Calculated properties

Within r2SCAN+rVV10, vacancy-compensated Be-doped Pca2₁ HfO2, Be on 3.12% of cation sites and vacancies on 1.56% of O sites ((111) film at +2% biaxial strain, one quasi-random Hf31BeO63 cell, uniform polarization reversal with the polar and spacer layers swapping roles) is found to have a mean anion displacement between the two polarization states, relative to the cations of 0.448 Å and a Z* of an anion averaged over its travel of -1.98 e.
Within r2SCAN, an Be atom occupying an Ni site in amorphous Ni50Zr50 (mean over sites) (remark: not checked against measurements; a learned potential made the glass; only 2 sites gave a value) is found to have a substitution energy relative to bulk Be and bulk Ni of 0.88 eV.
The etch step (*Ge)(*GeH)2GeI + HI(g) → (*GeH)2GeI2 + *GeH (HI breaking the Ge-Ge back bond) on H-terminated Ge(110) (one H per surface Ge atom) (1.36 nm² cell) was studied in rev-vdW-DF2//r2SCAN+rVV10 (remark: r2SCAN+rVV10 missed its lab check on barriers; other bonds change too), where its activation energy from the adsorbed state equals 1.65 eV, its barrier height relative to the separated reactants equals 1.42 eV, its reverse activation energy equals 1.73 eV and its overall activation barrier ΔE‡ (largest uphill difference between any state and a subsequent one) equals 1.65 eV.
Within optB88-vdW//rev-vdW-DF2, AlH(CH3)2(a) → Al(CH3)2(a) + H(a) on Al-terminated RuAl(100) predosed to a coverage of 22.3 Ru atoms/nm² (1.07 nm² cell) (remark: the same calculation in rev-vdW-DF2 missed its lab check on clean surfaces' barriers; a bond is so stretched that an adsorbate may be little more than its pieces; the program warned about an electronic state; an adsorbed state may be short-lived; it may split as it lands; the layer has a lower arrangement that the search missed; the layer is metastable; the top lies below the separated reactants or products) is found to have a transition-state energy relative to the adsorbed reactant of -0.01 eV.
The reaction Se-Se + H2O → Se-OH + H-Se of one molecule with one Se-Se bond in amorphous As2Se3 (at one 2.36 Å bond picked as typical, with the attacked Se bonded to 1 Se and 1 As, and the leaving Se to 1 Se and 1 As at an angle of 108° to the bond) was studied in r2SCAN on r2SCAN+rVV10 geometries (remark: not checked against measurements; a learned potential made the glass), where its E(pre-reaction complex) − E(empty glass) − E(free molecule) equals -0.21 eV.
Au on Hf's site in HfZrO4 in Pc (net spin 0 μB at charge -1 and 1 μB at charge -2) was studied in HSE06 (remark: such values missed their lab check), where its PL FWHM (0 K, electron capture, initial charge -1) equals 0.64 eV.
A Sb atom (in HIOSb; bonded to O and I, and to O of the surface) of the adsorbed product of the step O-SbI2* + H2O → O-SbI(OH)* + HI (earlier: SbI3 binds at O-H and loses I as HI) on α-cristobalite SiO2(101) surface with 4.9 single silanol groups per nm² (coverage 0.61 per nm²) was studied in r2SCAN ΔSCF on r2SCAN+rVV10 geometries (remark: not checked against measurements; the product may have lower forms), where its Sb 3d5/2 BE shift, initial-state part (reference: Sb bonded to 3 I in gas-phase SbI3) equals 0.19 eV.
The reaction Zn-O + H2 → Zn-H + H-O of one molecule with one Zn-O bond in InGaZnO4 glass (at one 2.05 Å bond picked as typical, with the attacked Zn bonded to 5 O, and the leaving O to 2 In and 2 Zn at angles of 94°, 101° and 118° to the bond) was studied in r2SCAN+rVV10 (remark: a learned potential made the glass), where its zero-point shift in the energy of the molecular precursor state at the bond (free gas and empty glass as reference) equals 0.19 eV.
the wet-etch step in which HF, with H3O⁺ present, breaks the Si-Si bond of SiH(OH)-Si on an edge of a ten-atom silicon cluster terminated by H (cluster model of the (100) Si face), in aqueous solution (3 further explicit waters, etchant at 1 mol/L, its parts already together, associative path) was studied in B3LYP-D4/C-PCM (remark: this method missed its lab check), where its free energy rise between the two structures that determine the ωB97M-V barrier (25 °C) equals 117.1 kJ/mol.
Within optB88-vdW//rev-vdW-DF2, Si(CH3)2(CHCH2)* dissociating to Si(CH3)2* + CH2CH* on Al/Cu-terminated θ-CuAl2 (101) (remark: the same calculation in rev-vdW-DF2 missed its lab check) is found to have a transition-state energy relative to the adsorbed reactant of 0.53 eV.
Within G0W0@ωB97X-D3(BJ)//ωB97X-D3(BJ), gaseous SnCl3(OH) (name: trichloro(hydroxo)tin) (remark: not checked against measurements) is found to have a negative of the energy of occupied level 8 relative to vacuum, counted from the highest, degenerate levels grouped of 16.4 eV, a negative of the energy of occupied level 9 relative to vacuum, counted from the highest, degenerate levels grouped of 18.3 eV, a negative of the energy of occupied level 10 relative to vacuum, counted from the highest, degenerate levels grouped of 25.4 eV, a negative of the energy of occupied level 11 relative to vacuum, counted from the highest, degenerate levels grouped of 26.1 eV and a negative of the energy of occupied level 12 relative to vacuum, counted from the highest, degenerate levels grouped of 31.3 eV.
gaseous Mo(acac)3 (name: tris(acetylacetonato)molybdenum) was studied in B2GP-PLYP-D3(BJ)//ωB97X-D3(BJ) (remark: not checked against measurements; this method's vertical and adiabatic electronic energies are in an impossible order, so at least one is poor), where its EA_vert equals 0.48 eV and its EA_ad equals 0.32 eV.
the gas-phase silylation Ni(tmeda)Cl2 + SiH4 → Ni(tmeda)(SiH3)Cl + HCl (tmeda: tetramethylethylenediamine) was studied in ωB97X-D3(BJ), where its activation entropy ΔS‡ at 298 K and 1 bar (triplet pathway, relative to isolated reactants) equals -147.7 J/(mol K) and its zero-point vibrational energy (ZPVE) contribution to the enthalpy of activation from the isolated reactants on the triplet surface equals -0.7 kJ/mol.
Within HSE06 on r2SCAN geometries, the recoil ejection of H from the surface of clean Si(100)-p(2×2) buckled-dimer surface after addition of 6.8 H atoms per nm² (kick along the outward normal to the H atom, which has 1 H-Si bond to the surface and is outermost, 1.18 nm² cell at 0 K) (remark: the same calculation in r2SCAN missed its lab check on differences between elements' cohesive energies) is found to have an unrelaxed removal energy of neutral H (all atoms fixed) of 3.49 eV.
Within HSE06, Al on Si's site next to Cl on C's site in 4H-SiC in P63mc (4H polytype, charge +1, spin 1/2, on the hexagonal site of C and the hexagonal site of Si, about Cs symmetry, nucleus: Si with 4 C at 1.88 to 1.90 Å and 1 Si at 2.62 Å, 2.62 Å from the atom with the most spin, mean of 2 alike) (remark: the isotropic part lacks core polarization) is found to have an A_iso(²⁹Si) of -25.9 MHz and an anisotropic HF interaction constant b for ²⁹Si (defined by A∥ = a + 2b) of -1.07 MHz.
Within rev-vdW-DF2, an ordered monolayer of the silanetriol C4H12O3Si (O-H* + R-Si(OH)3 → O-Si(OH)2R* + H2O, R = butyl) on hydroxylated monoclinic ZrO2 (-111) with a bridging OH coverage of 4.5 per nm² (2.25 molecules per nm², 1 per cell) (remark: the silanes aren't cross-linked; protons moved, so the layer isn't quite the equation's product; includes a rearrangement of the surface) is found to have a n(gauche) for the tail bonds of 0 per cell, an average number of bonds to the surface of 2 per molecule, a molecule–substrate bond length d(Si–O) of 1.64 Å and a molecule–substrate bond length d(O–Zr) of 2.18 Å.
Within r2SCAN, the Ta interstitial (Ta_i) in wurtzite GaN in P63mc, no. 186 (net spin 1 μB at charge +2 and 0 μB at charge +1, in a metastable form at charge +2) (remark: the same atoms are lower as another defect; the carrier changes its orbital on the way; such barriers missed their lab check, and real ones can be far lower) is found to have a classical thermal barrier for electron capture from the 1D configuration-coordinate model, starting charge state +2 of 0.03 eV and an Eb (Marcus), electron capture, q = +2 of 0.02 eV.
Zr replacing Zn (ZrZn) in ordered Mg0.5Zn0.5Se in P-4m2, no. 115 (an ordered alloy) was studied in DD-RSH-CAM, where its minimum Zr–Se interatomic distance in charge state +2 equals 2.53 Å, its Zr displacement from the ideal lattice site, charge state +2 equals 0.01 Å, its minimum Zr–Se interatomic distance in charge state +1 equals 2.59 Å, its Zr displacement from the ideal lattice site, charge state +1 equals 0.01 Å, its minimum Zr–Se interatomic distance in charge state 0 equals 2.66 Å and its Zr displacement from the ideal lattice site, charge state 0 equals 0.01 Å.
Within rev-vdW-DF2//r2SCAN+rVV10, B2H6 adsorbed on bare wurtzite ZnO(10-10) (coverage 0.75 per nm², intact) (remark: not checked against measurements; at best metastable, as a reacted form is lower in r2SCAN+rVV10) is found to have an adsorption energy, defined as E(adsorbate/surface) − E(surface) − E(free adsorbate) of -0.62 eV.
Within LAK on r2SCAN geometries, a Zn atom (bonded to 5 O and 1 H; to 5 O without the defect; 2.25 Å from the defect) at interstitial H (charge -1; as H on metal; nearest metals Zn at 1.6 Å, Zn at 2.2 Å, Zn at 2.7 Å, In at 2.8 Å and Zn at 3.0 Å) in amorphous indium zinc oxide with an atomic In:Zn ratio of 2:1 (remark: such values missed their lab check; a learned potential made the glass; usually not the lowest form at this charge; includes a lasting rearrangement of the glass; the sign means little, as η is near 1) is found to have a QCC C_Q for Zn-67 of -14.4 MHz.
Within r2SCAN, Fe replacing Si (FeSi) in RuSi in Pm-3m, no. 221 (rich limits set by the pure elements or spontaneous vacancies, ignoring other compounds) (remark: not checked against measurements) is found to have a Fe impurity formation energy in the Ru-rich limit, referenced to bulk Fe of 0.34 eV and a Fe impurity formation energy in the Si-rich limit, referenced to bulk Fe of 0.61 eV.
the fourth intermediate in the aqueous cleavage of the Si-N bond of Si(NH2)3-NHSiH3 (a cluster model of silicon nitride) by HF with H3PO4 (3 further explicit waters, etchant at 1 mol/L, its parts already together, associative path; at this point: adduct) was studied in ωB97M-V/SMD//B3LYP-D4, where its WBI of the Si–N bond to the leaving group equals 0.48 and its IAO partial charge of the leaving nitrogen atom equals -0.94 e.
An ordered monolayer of the carboxylic acid C12H22O2 (R-COOH → RCOO* + H*, R = undec-10-enyl, H* on a surface anion) on unpassivated (110) face of rutile-structured TiO2 was studied in optB88-vdW on rev-vdW-DF2 geometries (remark: not checked against measurements; sensitive to the slab's thickness; a small difference, which magnifies errors; at one density or more, not every molecule is bonded to the surface; at one density or more, protons moved, so the layer isn't quite the equation's product), where its reaction energy ΔEr per molecule inserted into the monolayer (from 3.49 to 5.23 molecules/nm², negative if downhill) equals -2.1 eV.
Within HSE06 on r2SCAN geometries, an O atom (bonded to 1 In, 2 Ga and 1 Zn; 3.53 Å from the defect) at an O vacancy (charge +2; the missing O was bonded to 2 Ga and 1 Zn; nearest metals Ga at 1.9 Å, Zn at 2.3 Å, Ga at 2.6 Å, Zn at 3.2 Å and Zn at 3.2 Å) in amorphous In-Ga-Zn oxide (In:Ga:Zn = 1:2:1) (remark: such values missed their lab check; a learned potential made the glass) is found to have a ¹⁷O QCC (C_Q) of 3.84 MHz.